Simulation summary

With r2SCAN meta-GGA, we obtain for Pt8Cu (I4/mmm) a lowest optical phonon frequency at Γ (imaginary shown as negative) of 93.70 cm-1. Calculations on MgYScHfO6 (R3) with DFT (PBEsol) yield a lowest optical phonon frequency at Γ (imaginary shown as negative) of 145.7 cm-1, an average high-frequency dielectric constant of 4.328, a static refractive index n(0) averaged over directions of 2.080 and a birefringence n_∥ − n_⊥ relative to the optic axis of -0.045. Calculations on TiTaHfRu3 (P3m1) with PET-MAD-S 1.6 (machine-learned potential) yield a lowest optical phonon frequency at Γ (imaginary shown as negative) of 131.0 cm-1. Calculations on ZnPbAsSb (Cc) (keeping the ZnSnAsSb lattice) with DFT (PBEsol) yield a lowest optical phonon frequency at Γ (imaginary shown as negative) of 30.63 cm-1.